Computed values

LDA predicts that a (110) superlattice of rock-salt MgO and ZnO (3 and 1 cation planes in turn, stress-free, space group Pmmm, pseudocubic axes a ≤ b) (remark: the same calculation in PBEsol on the r2SCAN+rVV10 structure missed its lab check) has an optical permittivity along a of 3.51, an optical permittivity along b of 3.51 and an optical permittivity along c of 3.60.